Computed values

A C atom (bonded to H, N and C; one of 2 alike) of intact adsorbed pyridine on bare (110) face of In0.5Ga0.5As (adsorbed at a surface density of 0.69 × 10¹⁴ per cm²) was studied in HSE06 ΔSCF on r2SCAN+rVV10 geometries (remark: not checked against measurements; the alloy is an ordered stand-in; less sure, as electrons probably drifted into a level that the hole pulls down), where its core-level C 1s binding-energy shift (relative to C bonded to H, N and C in gaseous pyridine) equals -0.37 eV.
The hydrogen interstitial adjacent to a titanium-on-hafnium substitution in monoclinic hafnium oxide (overall spin moment 1 μB when the defect charge is -2, 2 μB when it is -3) was studied in DD-r2SCAN (remark: the pair isn't bound at some charges; the host also self-traps holes; such values missed their lab check), where its emission width at 0 K (hole capture at charge -3) equals 0.57 eV.
Within PBE0-D3(BJ)/SMD//B3LYP-D4, neutral Zr–O bond hydrolysis in Zr(OH)3–OZr(OH)3 (ZrO2 cluster model) in water (no extra explicit H2O, [etchant] = 1 M, hydrolytic pathway) (remark: this method missed its lab check; the metal has fewer neighbors than in many solids, so may react far more easily than its film; the metal may hold too few waters; ωB97M-V's barriers on metals are below measured ones; forms with a further bridge, which can be much lower, were left out) is found to have a Gibbs energy barrier at 25 °C (largest rise from the reactants or any minimum reached first) of 52.9 kJ/mol and a log10 of the Eyring rate per bond in s⁻¹ (25 °C, in pure water) of 3.5.
Within RPBE//rev-vdW-DF2, the reaction Al(CH3CH(CH2)CH3)3Cl* + Ni(tmeda)Cl* → Ni(CH3CH(CH2)CH3)(tmeda)Cl* + Al(CH3CH(CH2)CH3)2Cl* on Al-terminated NiAl(100) (tmeda: tetramethylethylenediamine) (remark: this method puts whole depositions too far uphill) is found to have a reaction energy (each species adsorbed separately) of 2.20 eV.